DFT results

1. Al₂CaCd₂Mg in P3̄m1, lattice fixed to that of CaMgZn₂Al₂: TM calculated band gap 0.00 eV
2. Ru2Cu3 in R-3m: r2SCAN meta-GGA calculated band gap 0.00 eV